When a substitutional Li impurity at the Zn site in Cd3ZnSe4 (space group P-43m, no. 215) (1-in-4 replacement) is calculated with PET-OMat-S (machine-learned potential), the substitution energy is -0.41 eV. We ran SG4 on neutral Cu in an interstitial position in InGaAl3As5 (space group Cm, no. 8) (30-atom supercell, referenced to the pure elements) (remark: doubtful: it includes the strain energy of another functional's geometry) and found that its defect formation energy is 1.62 eV. When Zr12Si4O31F (space group Cm) is calculated with HSE03, the calculated widest gap near the Fermi level is 4.688 eV, the calculated gap between filled and empty levels is 0.522 eV and the largest spin moment on one atom is 0.439 μB. When the (110) Rh3Cu7 surface (space group C2/m, no. 12) (7.0 Å thick film) is calculated with HSE (remark: doubtful: it includes the strain energy of another functional's geometry), the surface energy is 1.77 J/m2. We ran HSE on RhPd4Zn5 (space group P4/mmm) and found that its density of states within about 0.2 eV of the Fermi level is 0.217 states/eV per atom. When CoPt2Cu4 (space group Immm) is calculated with GGA-PBEsol (remark: without LO-TO splitting), the top optical phonon is 250 cm-1. When PtNiS4 (space group P2/m, no. 10) is calculated with rev-vdW-DF2, the energy of formation is -0.43 eV/atom. We ran r²SCAN on a substitutional Pt impurity at the vanadium site in VIr3 (space group Pm-3m, no. 221) (1-in-8 replacement) and found that its lattice constant a is 3.817 Å, its mean distance from the doped site to its 12 nearest neighbours is 2.734 Å and its change in volume per atom is 0.603 %. We ran MACE-MPA-0+D3(BJ) (machine-learned potential) on Nb substituting for Zr in half-Heusler ZrPdGe (space group F-43m) (1 in 8) and found that its substitution energy is 1.51 eV. We ran rMS-RPBEl on Ag3SiTe4 (space group Pmn21) and found that its density of states within about 0.4 eV of the Fermi level is 0.479 states/eV per atom. When In2AlF6 (space group C2/m, no. 12) is calculated with r²SCAN, the volume is 13.8 Å³/atom. We ran GGA-PBEsol on a neutral Pt vacancy defect in YRhPt (space group Imma, no. 74) (36-atom supercell) (remark: doubtful: it relaxed to a cell whose proportions differ from the given one's by over 8%) and found that its density of states within about 0.4 eV of the Fermi level is 0.742 states/eV per atom. We ran GGA-PBEsol on CaZnAs (space group C2/m, no. 12) and found that its volume is 22.0 Å³/atom. We ran r²SCAN on MgAgInSe2S (space group Cm, no. 8) and found that its transverse speed of sound in a polycrystal is 1.813 km/s and its elastic Debye temperature is 204.9 K. We ran r²SCAN on CuAg3V4O12 (space group Immm, no. 71) and found that its energy of formation is -1.76 eV/atom. When a neutral Si-on-Cr antisite (site 2 of 2) in Cr5MnSi2 (space group P-4m2) (32-atom cell) is calculated with r²SCAN, the mean outward shift of the defect site's first shell of neighbours is 0.005 Å and the largest shift of a host atom is 0.024 Å. When the (11-20) Sc3HfSn2C2 surface (space group P3m1, no. 156) (6.7 Å thick film) is calculated with HISS, the density of states within about 0.2 eV of the Fermi level is 0.348 states/eV per atom. When a neutral Mg vacancy defect in SrMgGaGe2 (space group I-4m2, no. 119) (25-atom supercell) is calculated with r2SCAN+rVV10, the density of states within about 0.4 eV of the Fermi level is 0.327 states/eV per atom. When a neutral N vacancy defect (next to 4 Hf and 2 Y) in Y2HfN3 (space group I4/mmm, no. 139) (30-atom supercell) is calculated with HSE, the density of states within about 0.4 eV of the Fermi level is 0.184 states/eV per atom. When Zr2SeS (space group Pc, no. 7) is calculated with mTASK, the onset of strong absorption (10 per μm) is 0.907 eV, the reflectance at 589 nm is 47.09 %, the refractive index at 589 nm is 3.188 and the extinction coefficient at 589 nm is 2.562. When CsHg2TlTeSe3 (space group P1, no. 1) is calculated with PET-MAD-S 1.6+D3(BJ) (machine-learned potential), the shear modulus (Hill average) is 7.95 GPa, the Young's modulus (Hill average) is 20.36 GPa, the highest zone-centre vibration of the computed cell is 237.6 cm⁻¹, the energy of mixing from CsHg2TlTe4 and CsHg2TlSe4 in the I222 structure is 3.923 meV/atom, the Poisson's ratio (Hill average) is 0.280 and the longitudinal speed of sound in a polycrystal is 2.019 km/s. We ran r²SCAN on Ti5Pt3 (space group P-4m2, no. 115) and found that its density of states within about 0.4 eV of the Fermi level is 0.771 states/eV per atom. When Fr2RbSb (space group P63/mmc) is calculated with PET-MAD-S 1.6 (machine-learned potential) (remark: without LO-TO splitting), the top optical phonon is 88 cm-1. We ran r2SCAN+SOC on a neutral In antisite on the Au site in TiAuIn2 (space group P4/mmm, no. 123) (32-atom supercell, referenced to the pure elements) and found that its defect formation energy is 0.60 eV.